DFT results

crystal  space group  case  functional  remark  surface energy [J m-2]
NbWMo  Fmm2  (010) surface, 6.8 Å film  DFT-PBE  -  2.9
ZnSO4  I-4  (100) surface, 10.0 Å film  SevenNet-l3i5 (machine-learned potential)  -  0.3
hexagonal lanthanum sesquioxide(0001) surface  -  film 12.4 angstroms in thickness  DFT-PBE  -  0.6
FeB-type hafnium monosilicide(100) surface  -  film 13.8 angstroms in thickness  DFT-PBE  -  2.4
sodium orthothiostannate(001) surface  No. 114  film 10.5 angstroms in thickness  PET-OMAD-S (machine-learned potential)  -  0.4
rock-salt baria(110) surface  -  film 9.8 angstroms in thickness  DFT-PBE  doubtful: it includes the strain energy of another functional's geometry  0.8
wurtzite aluminium nitride(10-10) surface  -  film 8.1 angstroms in thickness  PBE+D3  doubtful: it includes the strain energy of another functional's geometry  2.4
InGa₃As₂Sb₂(11-20) surface  No. 156  film 10.7 angstroms in thickness  DFT-PBE  -  0.3